Task: estimate the DFT-r2SCAN result for Ga2Mg3O4 (space group P-3m1, No. 164).
Answer: crystal density 4.55 g/cm^3, decomposition energy (negative if stable) 72 meV atom⁻¹, E_coh 4.77 eV atom⁻¹ and D(E_F) 0.06 per eV per atom

Q: What does DFT-r2SCAN give for Ag2IrWO6 (space group P-1)?
A: The crystal density is 8.43 g/cm^3, the decomposition energy (negative if stable) is 57 meV atom⁻¹, the E_coh is 5.00 eV atom⁻¹ and the D(E_F) is 0.17 per eV per atom.

Q: What does r²SCAN+rVV10 give for Te (space group Pm-3m)?
A: The crystal density is 6.64 g/cm^3, the E_coh is 2.44 eV atom⁻¹ and the D(E_F) is 0.545 per eV per atom.
Measurements on Te (P3121) find a cohesive energy of 196.6 kJ/mol, or 2.038 eV per atom (standard enthalpy of atomization). Measurements on Te (metallic, P3121) find a density of 6.25 g/cm³ (293 K).

Task: estimate the r²SCAN+U result for double perovskite CrFeLa2O6 (space group P2_1/c, No. 14).
Answer: crystal density 6.65 g/cm^3 and decomposition energy (negative if stable) 9 meV atom⁻¹

Q: What does DFT-r2SCAN give for IrO6YZr (space group Pbca, No. 61)?
A: The crystal density is 7.25 g/cm^3, the decomposition energy (negative if stable) is 51 meV atom⁻¹ and the E_coh is 6.39 eV atom⁻¹.

Task: estimate the DFT-r2SCAN result for Ba2ZnZrS5 (space group P-1).
Answer: crystal density 4.30 g/cm^3, decomposition energy (negative if stable) 53 meV atom⁻¹ and E_coh 4.79 eV atom⁻¹

Q: What does r²SCAN+rVV10 give for zinc-blende MnTe?
A: The crystal density is 4.91 g/cm^3, the decomposition energy (negative if stable) is 29 meV atom⁻¹ and the E_coh is 3.52 eV atom⁻¹.
When MnTe (P63/mmc) is measured, the cohesive energy is 585 kJ/mol (heats of formation). When MnTe (hexagonal, P63/mmc) is measured, the density is 6 g/cm³ (298 K).

Q: What does r²SCAN+rVV10 give for MnNb3P4 (space group P6_3/mmc, No. 194)?
A: The crystal density is 5.95 g/cm^3, the decomposition energy (negative if stable) is 138 meV atom⁻¹, the E_coh is 5.60 eV atom⁻¹ and the D(E_F) is 0.52 per eV per atom.

Q: What does DFT-r2SCAN give for Fe4NbZr (space group F-43m, No. 216)?
A: The crystal density is 7.89 g/cm^3, the decomposition energy (negative if stable) is 28 meV atom⁻¹, the E_coh is 5.22 eV atom⁻¹ and the D(E_F) is 0.84 per eV per atom.

Q: What does DFT-r2SCAN give for ordered Sr0.6Ca0.4O (space group P4/nmm, No. 129)?
A: The crystal density is 4.42 g/cm^3, the decomposition energy (negative if stable) is 28 meV atom⁻¹ and the E_coh is 5.42 eV atom⁻¹.

Task: estimate the DFT-r2SCAN result for Hf3O5 (space group P2_1/c, No. 14).
Answer: crystal density 9.92 g/cm^3, decomposition energy (negative if stable) 131 meV atom⁻¹ and E_coh 7.60 eV atom⁻¹

Q: What does DFT-r2SCAN give for Fe4KSb12 (space group Im-3, No. 204)?
A: The crystal density is 7.23 g/cm^3, the decomposition energy (negative if stable) is 38 meV atom⁻¹, the E_coh is 2.98 eV atom⁻¹ and the D(E_F) is 0.36 per eV per atom.

Q: What does r²SCAN+D4 give for Ti2V (space group P-3m1)?
A: The crystal density is 4.93 g/cm^3, the decomposition energy (negative if stable) is 38 meV atom⁻¹ and the D(E_F) is 0.75 per eV per atom.

Q: What does DFT-HSE06 give for Mg7Mn6NiO14 (space group R-3, No. 148)?
A: The crystal density is 4.66 g/cm^3 and the decomposition energy (negative if stable) is 33 meV atom⁻¹.

Q: What does DFT-r2SCAN give for Sr2TaP2 (space group P-1)?
A: The crystal density is 4.56 g/cm^3, the decomposition energy (negative if stable) is 127 meV atom⁻¹, the E_coh is 4.68 eV atom⁻¹ and the D(E_F) is 0.21 per eV per atom.

Q: What does r²SCAN+rVV10 give for Ag2S3SnZn (space group P1, No. 1)?
A: The crystal density is 5.61 g/cm^3, the decomposition energy (negative if stable) is 56 meV atom⁻¹ and the E_coh is 3.41 eV atom⁻¹.

Q: What does r²SCAN+rVV10 give for CuAg2P (space group Cmcm)?
A: The crystal density is 8.03 g/cm^3, the decomposition energy (negative if stable) is 119 meV atom⁻¹, the E_coh is 3.46 eV atom⁻¹ and the D(E_F) is 0.40 per eV per atom.

Q: What does DFT-r2SCAN give for Ba3Zn2O5 (space group Fmm2)?
A: The crystal density is 5.84 g/cm^3, the decomposition energy (negative if stable) is 24 meV atom⁻¹ and the E_coh is 4.68 eV atom⁻¹.

Task: estimate the r²SCAN+rVV10 result for Rb3SeS2 (space group Pbam).
Answer: crystal density 3.71 g/cm^3, decomposition energy (negative if stable) 2 meV atom⁻¹ and E_coh 3.00 eV atom⁻¹

Q: What does DFT-r2SCAN give for O4TiTl4 (space group C2/m, No. 12)?
A: The crystal density is 6.84 g/cm^3, the decomposition energy (negative if stable) is 22 meV atom⁻¹ and the E_coh is 4.29 eV atom⁻¹.

Task: estimate the r²SCAN+rVV10 result for CO3SZn2 (space group Pna2_1, No. 33).
Answer: crystal density 3.93 g/cm^3, decomposition energy (negative if stable) 117 meV atom⁻¹ and E_coh 4.56 eV atom⁻¹

Task: estimate the DFT-r2SCAN result for Ti2AlN (space group P63/mmc).
Answer: crystal density 4.34 g/cm^3, decomposition energy (negative if stable) -41 meV atom⁻¹, E_coh 5.73 eV atom⁻¹ and D(E_F) 0.46 per eV per atom
In the lab, it shows a density of 4.31 g/cm³ (ceramic).

Q: What does r²SCAN+U give for Mg(VO)2(PO4)2 (space group C2/m)?
A: The crystal density is 3.30 g/cm^3 and the decomposition energy (negative if stable) is 28 meV atom⁻¹.

Task: estimate the DFT-r2SCAN result for CaGa2Te6W (space group P-1, No. 2).
Answer: crystal density 5.68 g/cm^3, decomposition energy (negative if stable) 52 meV atom⁻¹, E_coh 3.51 eV atom⁻¹ and D(E_F) 0.05 per eV per atom